Compound; Case; Functional; Remark; Result
an O vacancy near the interface of SiO2 on the polar faces of 4H-SiC (model 3); 0.7 Å into the amorphous SiO2 from interface 1, the Si face, (0001), of 4H-SiC against SiO2, total charge 0, reaction: among the atoms of Si-Si + H2, a step that breaks H-H and forms Si-H and Si-H; HSE06 + transition-state theory with a kT/h prefactor; "one path at one site in one model; a more direct path may be much lower; not checked against measurements"; "base-10 logarithm of the zero-point-corrected forward rate in s⁻¹ at 125 °C -3.5; base-10 logarithm of the zero-point-corrected forward rate in s⁻¹ at 400 °C 3.4; log10 of the ZPE-corrected reverse rate constant in s⁻¹ at 125 °C -27.3; log10 of the ZPE-corrected reverse rate constant in s⁻¹ at 400 °C -10.6"
reaction Al(CH3)2Cl* → Al(CH3)Cl* + CH3* on Al-terminated Al3Ti(110) whose surface already holds 3.6 N(CH3)2 per nm²; lateral cell area: 1.4 nm²; rev-vdW-DF2; "this method missed its lab check on clean surfaces' barriers; an adsorbed state may be short-lived; the layer rearranges into a higher form than its reference, and a lower one may exist; no saddle, as the path falls straight to the products"; Ea along the proposed path (from the adsorbed reactant) 0.21 eV
reaction Ni(CH3C(CH2)CH3)Cl* → NiCl* + CH3C(CH2)CH3* on Al-terminated Ni2Al3(10-11); -; harmonic transition-state theory on optB88-vdW//rev-vdW-DF2; the same calculation in rev-vdW-DF2 missed its lab check on barriers; "log10 k_fwd (s⁻¹) at 200 °C 7.5; log10 k_fwd (s⁻¹) at 300 °C 8.7; log10 k_fwd (s⁻¹) at 400 °C 9.5; log10 of the site-normalized backward rate constant in s⁻¹ at unit coverages, 300 °C 4.8"
amorphous ternary oxide containing indium and zinc in a mole ratio of 1 to 5; O atom (bonded to 2 In and 1 Zn at 1.90 to 2.13 Å), quenched, defect-free, sample ID 5; HSE06 on r²SCAN geometries; "such values missed their lab check; a learned potential made the glass"; oxygen-17 quadrupolar coupling C_Q 2.94 MHz